Relaxed structures from a DFT study of interstitial Be at the As core of the 30° Shockley partial in GaAs (F-43m)

They can include metastable forms and reference structures, such as a clean host or a free molecule. Learned potentials proposed many of the starting structures, and made any amorphous part.

The defect in the dipole's cell (As288BeGa288, charge -2), relaxed in r2SCAN:
577
Lattice="21.4436 -19.6645 0.9696 20.3312 19.6645 -0.8532 0 0 16.0337" pbc="T T T"
As 12.495 9.403 -0.357
Ga 28.732 10.244 -0.286
As 17.196 6.13 -0.183
As 24.157 6.128 -0.152
Ga 19.515 6.941 -0.15
Ga 26.462 6.948 -0.205
As 19.492 9.396 -0.162
As 26.434 9.399 -0.208
Ga 14.828 10.213 -0.231
Ga 21.81 10.213 -0.155
As 14.853 12.675 -0.203
Ga 17.257 3.674 -0.119
Ga 24.221 3.676 -0.099
As 21.814 12.668 -0.118
Ga 17.184 13.486 -0.128
Ga 24.129 13.489 -0.145
As 24.16 15.942 -0.067
Ga 15.142 0.402 0.035
As 17.243 15.941 -0.042
Ga 19.573 16.774 -0.011
Be 9.466 -0.688 0.084
As 12.862 -0.441 0.111
Ga 26.859 -2.858 0.238
Ga 12.964 -2.901 0.257
As 29.295 -6.938 0.406
Ga 10.715 -6.221 0.44
As 31.641 -3.585 0.397
Ga 31.623 -6.068 0.498
As 10.697 -3.788 0.453
As 8.394 -6.987 0.601
Ga 6.141 -2.894 0.748
Ga 33.997 -2.806 0.864
As 6.256 -0.429 0.949
Ga 3.977 0.413 0.964
As 41.183 -0.427 1.112
Ga 38.908 0.414 1.167
As 4.235 2.869 1.222
As 34.157 -0.363 1.28
Ga 6.604 3.65 1.327
As 6.648 6.121 1.396
Ga 34.489 3.751 1.508
As 34.529 6.191 1.536
Ga 8.991 6.915 1.569
Ga 11.328 10.251 1.621
As 11.423 2.792 1.712
As 32.189 2.999 1.676
As 13.688 6.122 1.726
Ga 29.911 7.005 1.671
As 29.896 9.442 1.692
Ga 13.739 3.659 1.805
As 27.624 6.14 1.791
Ga 16.015 6.941 1.807
As 16.001 9.4 1.786
As 22.966 9.392 1.845
Ga 18.326 10.213 1.84
Ga 25.276 10.21 1.807
As 25.268 12.657 1.844
As 18.439 2.858 1.906
As 25.383 2.858 1.911
Ga 20.747 3.672 1.917
Ga 27.679 3.684 1.851
As 20.684 6.125 1.861
Ga 22.995 6.941 1.853
As 18.34 12.67 1.877
Ga 20.662 13.49 1.897
As 23.22 -0.419 2.048
As 30.04 -0.407 1.955
Ga 18.586 0.406 2.039
Ga 25.518 0.405 2.01
As 20.71 15.944 1.98
Ga 23.03 16.779 1.965
As 16.301 -0.419 2.058
Ga 11.742 0.371 2.142
As 18.725 -16.787 2.214
Ga 21.042 -15.959 2.188
As 21.046 -3.686 2.187
Ga 16.409 -2.871 2.191
Ga 23.356 -2.871 2.191
As 9.528 -0.622 2.191
As 21.108 -13.502 2.259
Ga 16.501 -12.667 2.312
Ga 23.432 -12.686 2.277
As 16.506 -10.218 2.331
As 23.453 -10.229 2.297
Ga 18.815 -9.404 2.29
Ga 25.781 -9.422 2.349
As 18.793 -6.953 2.268
As 25.77 -6.962 2.313
Ga 14.163 -6.154 2.324
Ga 21.103 -6.139 2.257
As 14.121 -3.705 2.264
As 28.051 -3.68 2.286
Ga 30.37 -2.82 2.322
Ga 11.884 -9.44 2.433
As 11.872 -7.006 2.432
Ga 28.094 -6.137 2.383
Ga 32.165 0.659 2.377
As 30.452 -10.266 2.49
As 32.792 -6.935 2.538
Ga 9.569 -3.031 2.521
Ga 7.241 -6.188 2.635
As 7.247 -3.754 2.719
Ga 35.133 -6.15 2.76
As 35.186 -3.692 2.846
Ga 37.542 -2.891 2.943
As 2.821 -0.421 2.955
Ga 0.543 0.417 3.023
Ga 7.451 0.372 3.037
As 37.775 -0.437 3.156
Ga 35.497 0.366 3.25
As 7.8 2.814 3.339
As 35.614 2.855 3.462
As 10.167 6.065 3.606
Ga 33.379 7.007 3.557
Ga 10.183 3.571 3.657
Ga 31.084 3.855 3.69
As 31.052 6.27 3.68
Ga 12.492 6.928 3.705
As 12.496 9.405 3.652
Ga 28.739 10.234 3.721
As 14.944 2.85 3.845
As 28.842 2.866 3.842
As 17.197 6.13 3.826
Ga 26.466 6.954 3.802
As 19.493 9.396 3.846
As 26.436 9.402 3.8
Ga 14.827 10.22 3.779
As 14.847 12.684 3.808
As 21.917 2.854 3.933
Ga 17.255 3.675 3.89
Ga 24.218 3.673 3.909
As 24.161 6.127 3.856
Ga 19.515 6.942 3.859
Ga 21.809 10.214 3.854
As 21.816 12.667 3.89
Ga 17.18 13.49 3.885
Ga 24.129 13.492 3.865
As 24.167 15.942 3.941
Ga 22.051 0.402 4.039
Ga 28.912 0.385 3.979
As 17.234 15.946 3.978
Ga 19.566 16.777 4.001
As 19.755 -0.414 4.057
As 26.629 -0.42 4.056
Ga 15.145 0.4 4.052
As 22.188 -16.786 4.182
Ga 17.577 -15.963 4.236
Ga 24.528 -15.966 4.206
As 17.573 -3.685 4.204
As 24.533 -3.693 4.22
Ga 19.872 -2.866 4.177
As 12.884 -0.438 4.156
As 17.642 -13.505 4.3
As 24.592 -13.506 4.279
Ga 19.954 -12.685 4.27
As 19.97 -10.228 4.292
Ga 15.348 -9.402 4.344
Ga 22.287 -9.413 4.296
As 15.325 -6.955 4.327
As 22.27 -6.958 4.271
Ga 17.628 -6.136 4.27
Ga 24.589 -6.147 4.3
Ga 12.958 -2.894 4.268
Ga 26.849 -2.865 4.254
Ga 26.934 -12.713 4.364
As 13.045 -10.222 4.428
As 26.957 -10.242 4.367
As 29.298 -6.939 4.413
As 31.655 -3.584 4.401
Ga 29.289 -9.416 4.469
Ga 10.723 -6.216 4.456
Ga 31.627 -6.069 4.504
As 10.71 -3.798 4.5
As 8.403 -6.993 4.612
Ga 6.142 -2.866 4.761
Ga 34.035 -2.845 4.857
Ga 32.248 0.654 4.861
As 6.258 -0.423 5.005
Ga 3.997 0.406 4.968
As 41.155 -0.422 5.132
Ga 38.868 0.413 5.204
As 4.242 2.865 5.231
As 34.366 -0.431 5.278
Ga 6.619 3.627 5.346
As 6.654 6.106 5.407
Ga 34.509 3.756 5.482
As 34.537 6.195 5.537
As 32.226 2.979 5.639
Ga 8.992 6.916 5.576
Ga 11.328 10.252 5.629
As 11.419 2.775 5.721
As 13.688 6.12 5.734
Ga 29.906 7.016 5.712
As 29.895 9.45 5.717
As 9.423 -0.584 5.779
Ga 13.723 3.653 5.812
Ga 27.671 3.689 5.829
As 27.62 6.144 5.8
Ga 16.012 6.94 5.814
As 16.001 9.399 5.792
Ga 18.327 10.211 5.848
Ga 25.277 10.215 5.816
As 30.239 -0.35 5.95
As 18.44 2.858 5.915
As 25.377 2.858 5.919
Ga 20.747 3.673 5.927
As 20.685 6.126 5.87
Ga 22.996 6.942 5.86
As 22.967 9.394 5.853
As 18.343 12.666 5.883
As 25.273 12.661 5.851
Ga 20.664 13.489 5.903
Ga 18.591 0.407 6.05
Ga 25.483 0.404 6.044
As 20.713 15.942 5.984
Ga 23.032 16.781 5.966
As 16.307 -0.417 6.072
As 23.196 -0.422 6.068
Ga 11.604 0.316 6.128
As 18.716 -16.787 6.225
Ga 21.037 -15.96 6.198
As 21.041 -3.686 6.197
Ga 16.406 -2.869 6.203
Ga 23.35 -2.873 6.202
As 21.107 -13.503 6.267
Ga 16.506 -12.663 6.316
Ga 23.432 -12.685 6.283
As 16.506 -10.215 6.339
As 23.455 -10.226 6.303
Ga 18.815 -9.402 6.299
As 18.79 -6.951 6.278
As 25.779 -6.954 6.319
Ga 14.161 -6.146 6.337
Ga 21.1 -6.139 6.266
As 14.119 -3.699 6.277
As 28.074 -3.66 6.29
Ga 30.399 -2.783 6.321
Ga 25.784 -9.416 6.355
As 11.874 -7.005 6.449
Ga 28.105 -6.124 6.388
As 30.452 -10.266 6.498
Ga 11.884 -9.436 6.452
As 32.788 -6.934 6.549
Ga 9.546 -2.87 6.496
Ga 7.245 -6.169 6.638
As 7.259 -3.74 6.721
Ga 35.128 -6.148 6.779
As 35.171 -3.688 6.881
Ga 37.522 -2.877 6.961
As 2.822 -0.42 6.951
Ga 0.554 0.419 7.022
Ga 7.633 0.315 7.108
As 37.695 -0.417 7.201
Ga 35.404 0.447 7.333
As 7.809 2.799 7.366
As 35.597 2.905 7.481
Ga 10.173 3.582 7.646
As 10.17 6.073 7.613
Ga 33.379 6.986 7.565
Ga 31.084 3.733 7.676
As 31.072 6.183 7.678
Ga 12.492 6.932 7.71
As 12.497 9.408 7.66
Ga 28.733 10.254 7.73
As 14.939 2.85 7.849
As 28.813 2.887 7.841
As 17.195 6.13 7.833
Ga 26.462 6.951 7.812
As 26.436 9.402 7.809
Ga 14.829 10.216 7.786
As 14.854 12.677 7.814
Ga 28.996 0.443 7.913
As 21.919 2.854 7.944
Ga 17.25 3.674 7.897
Ga 24.221 3.677 7.919
As 24.157 6.129 7.866
Ga 19.514 6.942 7.867
As 19.492 9.396 7.855
Ga 21.809 10.214 7.862
As 21.814 12.668 7.898
Ga 17.185 13.488 7.888
Ga 24.128 13.495 7.869
As 24.162 15.945 7.948
As 26.697 -0.409 8.033
Ga 15.113 0.398 8.049
As 17.243 15.942 7.975
Ga 19.573 16.776 8.003
As 12.845 -0.432 8.134
As 19.747 -0.416 8.073
Ga 22.038 0.402 8.058
As 22.191 -16.784 8.187
Ga 17.578 -15.957 8.249
Ga 24.529 -15.962 8.204
As 17.57 -3.687 8.215
As 24.541 -3.686 8.225
Ga 19.87 -2.868 8.189
As 17.64 -13.499 8.309
As 24.592 -13.503 8.285
Ga 19.954 -12.682 8.278
As 19.971 -10.225 8.3
Ga 22.289 -9.41 8.302
As 15.322 -6.96 8.336
As 22.274 -6.954 8.277
Ga 17.625 -6.138 8.281
Ga 24.594 -6.142 8.305
Ga 12.941 -2.88 8.275
Ga 26.859 -2.858 8.254
Ga 26.934 -12.708 8.363
As 13.042 -10.237 8.438
As 26.956 -10.238 8.372
Ga 15.345 -9.408 8.353
As 29.295 -6.938 8.422
As 31.641 -3.584 8.413
Ga 29.288 -9.414 8.474
Ga 10.711 -6.177 8.452
Ga 31.623 -6.067 8.514
As 10.681 -3.755 8.466
As 8.399 -6.979 8.616
Ga 6.14 -2.874 8.759
Ga 33.998 -2.805 8.88
As 6.232 -0.422 8.985
Ga 3.977 0.418 8.967
As 41.18 -0.425 9.127
Ga 38.906 0.414 9.184
As 4.238 2.874 9.235
As 34.159 -0.363 9.298
Ga 6.614 3.651 9.333
As 6.649 6.124 9.411
Ga 34.49 3.75 9.526
As 34.53 6.19 9.555
Ga 8.991 6.922 9.578
Ga 11.329 10.254 9.636
As 11.418 2.787 9.716
As 32.189 2.999 9.692
As 13.688 6.123 9.74
Ga 29.911 7.007 9.687
As 29.896 9.443 9.707
As 9.413 -0.562 9.822
Ga 13.723 3.657 9.816
As 27.625 6.14 9.807
Ga 16.012 6.941 9.822
As 16.001 9.401 9.803
Ga 25.276 10.214 9.822
As 18.436 2.857 9.922
As 25.384 2.859 9.927
Ga 20.744 3.672 9.934
Ga 27.68 3.685 9.867
As 20.683 6.125 9.878
Ga 22.994 6.942 9.87
As 22.966 9.393 9.861
Ga 18.326 10.214 9.856
As 18.34 12.67 9.894
As 25.271 12.661 9.856
Ga 20.662 13.491 9.911
As 30.041 -0.407 9.971
Ga 25.519 0.405 10.027
As 20.707 15.945 9.996
Ga 23.026 16.782 9.971
As 16.287 -0.417 10.074
As 23.221 -0.42 10.066
Ga 11.601 0.335 10.11
Ga 18.575 0.405 10.059
As 18.724 -16.787 10.23
Ga 21.04 -15.958 10.201
As 21.046 -3.686 10.204
Ga 16.401 -2.869 10.21
Ga 23.356 -2.871 10.208
As 21.108 -13.502 10.273
Ga 16.502 -12.667 10.329
Ga 23.431 -12.685 10.288
As 16.506 -10.218 10.348
As 23.453 -10.227 10.311
Ga 18.815 -9.404 10.307
As 18.793 -6.953 10.285
As 25.77 -6.96 10.327
Ga 14.158 -6.146 10.343
Ga 21.104 -6.139 10.273
As 14.112 -3.7 10.278
As 28.052 -3.679 10.302
Ga 30.371 -2.82 10.339
Ga 25.78 -9.419 10.36
As 11.864 -6.99 10.443
Ga 28.095 -6.137 10.398
Ga 32.167 0.658 10.394
As 30.452 -10.261 10.506
Ga 11.88 -9.427 10.452
Ga 9.534 -2.865 10.472
As 32.792 -6.933 10.555
Ga 7.243 -6.175 10.643
As 7.258 -3.744 10.722
Ga 35.134 -6.148 10.777
As 35.187 -3.69 10.864
Ga 37.543 -2.89 10.96
As 2.81 -0.415 10.959
Ga 0.534 0.419 11.041
Ga 7.546 0.359 11.011
As 37.777 -0.437 11.174
Ga 35.499 0.366 11.268
As 7.787 2.819 11.356
As 35.615 2.854 11.479
Ga 10.161 3.585 11.631
As 10.166 6.075 11.619
Ga 33.379 7.008 11.573
Ga 31.085 3.855 11.707
As 31.052 6.27 11.696
Ga 12.492 6.931 11.716
As 12.496 9.408 11.668
Ga 28.74 10.23 11.735
As 17.195 6.128 11.842
Ga 26.466 6.953 11.818
As 26.435 9.402 11.815
Ga 14.827 10.221 11.794
As 14.848 12.685 11.825
As 14.938 2.85 11.855
As 21.917 2.854 11.949
As 28.843 2.866 11.859
Ga 17.252 3.672 11.906
Ga 24.218 3.673 11.925
As 24.161 6.127 11.872
Ga 19.513 6.94 11.875
As 19.492 9.395 11.863
Ga 21.809 10.213 11.869
As 21.814 12.667 11.905
Ga 17.181 13.491 11.902
Ga 24.128 13.489 11.874
Ga 28.914 0.385 11.996
As 17.235 15.946 11.996
As 24.157 15.942 11.954
Ga 19.566 16.778 12.018
As 12.839 -0.444 12.12
As 19.753 -0.416 12.072
As 26.631 -0.421 12.073
Ga 15.115 0.4 12.06
Ga 22.05 0.401 12.056
As 22.184 -16.784 12.196
Ga 24.522 -15.958 12.206
As 17.573 -3.686 12.219
As 24.535 -3.694 12.236
Ga 19.873 -2.867 12.194
Ga 17.578 -15.964 12.252
As 17.643 -13.505 12.316
As 24.589 -13.5 12.294
Ga 19.955 -12.685 12.286
As 19.971 -10.229 12.308
Ga 22.288 -9.413 12.312
As 15.325 -6.957 12.34
As 22.271 -6.958 12.287
Ga 17.628 -6.137 12.287
Ga 24.591 -6.148 12.316
Ga 12.956 -2.891 12.287
Ga 26.85 -2.866 12.271
Ga 26.928 -12.697 12.366
As 13.044 -10.219 12.441
As 26.955 -10.23 12.38
Ga 15.349 -9.403 12.36
As 29.299 -6.936 12.43
As 10.684 -3.76 12.442
As 31.656 -3.583 12.419
Ga 29.289 -9.413 12.484
Ga 10.706 -6.194 12.46
Ga 31.628 -6.067 12.52
As 8.397 -6.996 12.62
Ga 6.137 -2.896 12.755
Ga 34.035 -2.845 12.874
As 6.218 -0.426 12.926
Ga 32.248 0.654 12.877
Ga 3.961 0.429 12.97
As 41.156 -0.421 13.154
Ga 38.868 0.413 13.225
As 4.232 2.88 13.241
As 34.367 -0.43 13.296
Ga 6.598 3.677 13.322
As 6.644 6.139 13.416
Ga 34.51 3.755 13.499
As 34.537 6.194 13.551
Ga 8.991 6.92 13.587
Ga 11.328 10.253 13.646
As 11.413 2.805 13.72
As 32.226 2.979 13.655
As 13.687 6.123 13.749
Ga 29.906 7.014 13.728
As 29.894 9.448 13.732
Ga 13.736 3.66 13.825
Ga 27.671 3.689 13.845
As 27.62 6.144 13.816
Ga 16.014 6.94 13.83
As 16.001 9.399 13.809
Ga 25.275 10.207 13.832
As 18.439 2.857 13.93
As 25.377 2.858 13.935
Ga 20.747 3.671 13.943
As 20.684 6.124 13.886
Ga 22.995 6.939 13.876
As 22.964 9.391 13.869
Ga 18.327 10.211 13.864
As 18.344 12.666 13.9
As 25.263 12.654 13.865
Ga 20.665 13.488 13.92
As 9.446 -0.592 14.018
As 30.239 -0.349 13.967
As 20.714 15.943 14.002
Ga 23.033 16.779 13.982
As 16.296 -0.419 14.077
As 23.198 -0.423 14.084
Ga 11.704 0.385 14.115
Ga 18.586 0.405 14.062
Ga 25.484 0.404 14.06
As 18.716 -16.787 14.243
Ga 21.037 -15.96 14.213
As 21.043 -3.688 14.213
Ga 16.41 -2.871 14.217
Ga 23.352 -2.874 14.218
As 21.107 -13.502 14.284
Ga 16.508 -12.664 14.333
Ga 23.431 -12.684 14.299
As 23.455 -10.226 14.321
Ga 18.816 -9.404 14.315
As 18.793 -6.953 14.293
As 25.779 -6.953 14.337
Ga 21.103 -6.14 14.282
As 14.12 -3.706 14.286
As 28.075 -3.66 14.308
Ga 30.399 -2.783 14.338
As 16.508 -10.217 14.354
Ga 25.783 -9.414 14.372
As 11.868 -6.996 14.45
Ga 14.164 -6.155 14.351
Ga 28.106 -6.123 14.406
As 30.452 -10.263 14.516
Ga 11.882 -9.432 14.461
Ga 9.538 -3.028 14.478
As 32.789 -6.934 14.566
Ga 7.237 -6.201 14.649
As 7.231 -3.764 14.73
Ga 35.128 -6.148 14.796
As 35.171 -3.688 14.898
Ga 37.522 -2.877 14.978
As 2.833 -0.419 14.971
Ga 0.558 0.418 15.043
Ga 7.333 0.434 14.952
As 37.694 -0.417 15.219
As 7.776 2.84 15.346
Ga 35.403 0.448 15.351
As 35.597 2.906 15.498
As 10.162 6.065 15.631
Ga 33.379 6.986 15.578
Ga 10.176 3.574 15.662
Ga 31.084 3.733 15.693
As 31.072 6.183 15.694
Ga 12.492 6.925 15.728
Ga 28.996 0.443 15.93
As 14.942 2.851 15.866
As 28.813 2.887 15.857
As 26.697 -0.409 16.05
As 21.919 2.854 15.96
As 19.747 -0.417 16.084
Ga 22.039 0.401 16.072
As 22.189 -16.784 16.205
Ga 24.525 -15.96 16.223
As 17.573 -3.689 16.228
As 24.542 -3.687 16.243
Ga 19.872 -2.869 16.204
Ga 17.579 -15.957 16.267
As 17.641 -13.499 16.327
As 24.59 -13.502 16.305
Ga 19.954 -12.683 16.296
As 19.972 -10.226 16.317
Ga 22.289 -9.411 16.321
As 15.324 -6.964 16.35
As 22.274 -6.955 16.295
Ga 17.627 -6.141 16.295
Ga 24.595 -6.143 16.324
Ga 26.929 -12.702 16.384
As 13.042 -10.237 16.448
As 26.955 -10.235 16.392
Ga 15.346 -9.413 16.368
Ga 29.288 -9.415 16.493
